compound; system; theory; remark; result
N interstitial solute at the (101) TB in MnP-type NiSi; most stable site, one solute atom per 1.01 nm²; r2SCAN; -; "shortest N-Si distance from the solute 1.77 Å; shortest N-Ni distance from the solute 1.94 Å; Bader charge of the N solute -2.31 e; Voronoi volume of the N solute 9.3 Å³"
(103)[010] symmetric tilt GB of C11b MoSi2 with an interstitial N solute; most stable site, one solute atom per 0.99 nm²; r2SCAN; -; "shortest N-Si distance from the solute 1.69 Å; shortest N-Mo distance from the solute 2.19 Å; Bader charge of the N solute -2.31 e; Voronoi volume of the N solute 9.0 Å³"
interstitial N at the metastable form of the coincidence interface of C54 TiSi2(001) with N-terminated TiN(111); most stable site, one solute atom per 1.38 nm², matched at 7:19 surface cells, rotated by 4.2°, TiN strained by -3.1% and -3.6%, with a the shortest axis and c the longest; r2SCAN; "an idealized interface, with no sites tried inside the TiN; the clean interface may be only metastable"; "shortest N-Si distance from the solute 1.76 Å; shortest N-Ti distance from the solute 2.21 Å; Bader charge of the N solute -2.32 e; Voronoi volume of the N solute 10.6 Å³"
N at the coincidence interface of Ru(0001) with β-Si3N4(0001); most stable site, one solute atom per 1.58 nm², matched at 25:3 surface cells, rotated by 30°, Si3N4 strained by 2.6% and 2.6%; r2SCAN; an idealized interface, with no sites tried inside the Si3N4; "shortest N-Si distance from the solute 1.71 Å; shortest N-Ru distance from the solute 1.91 Å; Bader charge of the N solute -1.47 e; Hirshfeld magnetic moment of the N solute 0.00 μB; Voronoi volume of the N solute 10.1 Å³"